Calculated properties

## HfZr2N (Cmc21), (100) surface, 8.0 Å film
HSEsol results
E_vac − EF: 3.08 eV

## Sc2Zn2Sn (P4/mbm), (100) surface, 6.8 Å film
r2SCAN results
E_vac − EF: 3.52 eV

## cubic MgNbOsGa (F-43m), (110) slab, 19.9 Å slab
MS1 results
E_vac − EF: 4.19 eV

## tetragonal Sc4ZrNi5 (P4/mmm), (110) slab, 6.6 Å slab
r²SCAN+rVV10 results
E_vac − EF: 3.68 eV